Calculated properties

NbPt5Al (P4/mmm) was studied in r2SCAN meta-GGA, where its imaginary part of the interband dielectric function at 3 eV equals 27 and its imaginary part of the interband dielectric function at 5 eV equals 7.9.
Within r2SCAN meta-GGA, MnPt6Ga (P4/mmm) is found to have a DOS at the Fermi level (SOC included) of 0.80 per eV per atom.
Within r2SCAN meta-GGA, CrRh2O6 (P-31m) is found to have a ρλ figure of merit along the worst transport axis of 38.1 ×10⁻¹⁶ Ω m² and a transport spin polarisation of 100 %.
Ti5Ni6Zn (Immm) was studied in r2SCAN meta-GGA, where its reflectivity (450 nm) equals 51 %, its reflectivity (550 nm) equals 45 %, its reflectivity (633 nm) equals 42 % and its reflectivity (650 nm) equals 42 %.